Simulation summary

Task: estimate the DFT (r2SCAN) result for CoAl2B6 (R-3m).
Answer: near-Fermi-level density of states (DOS, window half-width ≈ 0.2 eV) 0.203 states/eV per atom, spin polarisation in the vicinity of the Fermi level -35.03 % and maximum local spin moment 1.907 Bohr magnetons

Q: What does DFT (LDA) give for iron(II) oxide (Fm-3m) (biaxially strained by +1% in the (001) plane) (remark: doubtful)?
A: The near-Fermi-level density of states (DOS, window half-width ≈ 0.2 eV) is 0.974 states/eV per atom and the spin polarisation in the vicinity of the Fermi level is -43.81 %.

Q: What does DFT (PBEsol) give for α-ZrSi (Pnma) (+3.38% shear strain between [010] and [100])?
A: The near-Fermi-level density of states (DOS, window half-width ≈ 0.2 eV) is 0.267 states/eV per atom, the energy relative to the unstrained structure is 9.376 meV per atom and the shear stress component is 5.123 GPa.

Q: What does AM05 give for Y4Pd4AlBi (P4/m) (-3% [100] uniaxial strain)?
A: The near-Fermi-level density of states (DOS, window half-width ≈ 0.2 eV) is 0.589 states/eV per atom.